We ran r2SCAN+D3(BJ)-ATM+SOC on a neutral tin-on-indium antisite (Sn(In)) (6-fold site) in SnGeIn4Se8 (R3m) (28 atoms per supercell, pure elements as reference) (remark: doubtful: it includes the strain energy of another functional's geometry) and found that its ΔEf is 0.76 eV. We ran PBEsol on a neutral cobalt-on-nickel antisite (Co(Ni)) (site 4 of 7) in CoPdNi10 (Imm2) (36 atoms per supercell, pure elements as reference) and found that its ΔEf is -0.11 eV. When As substituting for Te (site 1 of 3) in Ga8Te3Se4S (P1) (1 in 6) is calculated with rVV10, the lattice parameter a is 3.949 Å, the b is 6.829 Å, the lattice constant c is 16.43 Å, the doped-site bond distance d_avg, averaged over the 3 nearest neighbours is 2.465 Å and the relative variation of the volume per atom is -2.274 %. We ran HSE06 on a (110)-oriented Sr2RuH6 surface (Fm-3m) (slab thickness = 10.6 Å) and found that its CBM depth below vacuum is 1.69 eV. We ran r²SCAN on a neutral yttrium vacancy defect (Vac(Y)) in YFe2GeP (I4mm) (simulation box of 25 atoms) and found that its mean radial displacement of the defect's first coordination shell (positive outward) is -0.003 Å and its maximum change in position of a host atom is 0.054 Å. We ran PBEsol+DMFT on La2Ni4Sb2CN (C2/m) and found that its calculated Eg is 0.00 eV. We ran HSE06 on SrSc2TiO6 (Pmn2_1) and found that its calculated maximum gap around the Fermi energy is 4.931 eV and its calculated HOMO-LUMO energy gap ΔEHL is 4.931 eV. We ran v2-sregTM on a thin (001)-oriented layer of TiTa2W8 (approximately 14 Å thick, indexed in the unit cell of the ordered structure) and found that its average DOS within approximately ±0.2 eV of the Fermi level is 0.756 states/eV per atom. When a (110)-oriented CoSn4 surface (Ccce) (slab thickness = 8.2 Å) is calculated with LDA, the work function is 4.50 eV. When a neutral hydrogen vacancy defect (Vac(H)) (site 1 of 2) in H3CuZnO3Cl (P2_1/m) (36 atoms per supercell, pure elements as reference) is calculated with r2SCAN+D3(BJ), the ΔEf is 2.12 eV. We ran HSE12s on the (001) surface of Ti2NbIn (Cmcm) (9.4 Å film) and found that its work function is 4.36 eV. We ran HISS on selenium substituting for tellurium (Se(Te)) in CdZn3S2Te2 (P-4m2) (sublattice concentration 1/8) and found that its calculated maximum gap around the Fermi energy is 2.159 eV and its calculated HOMO-LUMO energy gap ΔEHL is 2.159 eV. We ran HSE06 on the (11-20) surface of SrAg2Te2 (P-3m1) (9.3 Å film) and found that its calculated minimum direct energy gap is 1.995 eV. We ran HISS on a (110)-oriented VMo3 surface (Fm-3m) (slab thickness = 8.7 Å) and found that its calculated Eg is 0.00 eV. We ran PBEsol on the (110) surface of Nb8Sn (I4/mmm) (13.9 Å film) and found that its work function is 4.65 eV. When a (100)-oriented Mg3Y2Co2 surface (Cmmm) (slab thickness = 9.3 Å) is calculated with PBEsol, the average nearest-neighbor distance is 2.642 Å, the film thickness t from the outermost nuclear positions is 7.615 Å and the shortest interatomic contact is 2.203 Å. When a neutral calcium vacancy defect (Vac(Ca)) in Ba3CaAu (Pm-3m) (simulation box of 35 atoms) is calculated with PBEsol, the average DOS within approximately ±0.4 eV of the Fermi level is 1.169 states/eV per atom. When a (11-20)-oriented Ba2Zn2O2SeTe surface (P3m1) (slab thickness = 10.5 Å) is calculated with r2SCAN+D3(BJ)-ATM, the CBM depth below vacuum is 1.85 eV. We ran r2SCAN-L on D03 Fe3Ga (remark: doubtful: the average over energy may be far from the value at the Fermi level itself, and can even change the other way) and found that its average DOS within approximately ±0.4 eV of the Fermi level is 0.881 states/eV per atom. We ran HSE06 on FeCo5 (P-62m) (remark: doubtful: it includes the strain energy of another functional's geometry) and found that its ΔHf is 0.09 eV per atom. When a (010)-oriented Sr2IrAuIn4 surface (Amm2) (slab thickness = 4.5 Å) is calculated with PBEsol, the work function is 3.26 eV. We ran r2SCAN+rVV10 on cadmium substituting for manganese (Cd(Mn)) (site 2 of 2) in CaMn2SnO6 (R3) (sublattice concentration 1/8) and found that its energy of substitution is 1.69 eV. We ran PBEsol on WAlO4 (Cmmm) and found that its average DOS within approximately ±0.4 eV of the Fermi level is 0.199 states/eV per atom. When a neutral carbon self-interstitial (C(i)) in ordered Ge0.5Si3.5C (R3m) (simulation box of 30 atoms) is calculated with PBEsol, the average DOS within approximately ±0.4 eV of the Fermi level is 0.149 states/eV per atom. We ran PBEsol on Au3In (Pmmn) and found that its average DOS within approximately ±0.4 eV of the Fermi level is 0.324 states/eV per atom. When a (110)-oriented AuCu2Zn surface (Pmmm) (slab thickness = 17.4 Å) is calculated with PBEsol, the work function is 4.99 eV. We ran r²SCAN on beryllium substituting for copper (Be(Cu)) (4-fold site) in Cu4O3 (I4_1/amd) (6.25% Be substitution) and found that its lattice parameter a is 5.750 Å, its lattice constant c is 9.756 Å, its doped-site bond distance d_avg, averaged over the 4 nearest neighbours is 1.743 Å and its relative variation of the volume per atom is -2.721 %. We ran mBEEF on a neutral scandium vacancy defect (Vac(Sc)) (next to 2 Ag and 6 Al) in Sc4AgAl3 (Pmmm) (simulation box of 32 atoms) and found that its average DOS within approximately ±0.4 eV of the Fermi level is 0.599 states/eV per atom. We ran MACE-MPA-0 (machine-learned potential) on the (110) surface of V3PdCu (I4mm) (4.2 Å film) and found that its surface energy is 1.80 J m-2. When a neutral gold-on-zinc antisite (Au(Zn)) in Pd2AuZn (P4/mmm) (32 atoms per supercell, pure elements as reference) is calculated with BEEF-vdW (remark: doubtful: it includes the strain energy of another functional's geometry), the ΔEf is 1.49 eV. When LaCrCl2F4 (I4/mmm) is calculated with PBEsol+U, the net magnetic moment μ is 0.38 Bohr magnetons per atom. We ran r²SCAN on Mg3Cd2BeS3Te3 (Cm) and found that its strong-absorption onset (α = 10 μm⁻¹) is 3.575 eV, its optical reflectivity at a wavelength of 589 nm is 19.34 %, its 589 nm refractive index is 2.570, its 589 nm extinction coefficient is 0.019, its 193 nm refractive index is 2.171 and its 193 nm extinction coefficient is 1.970.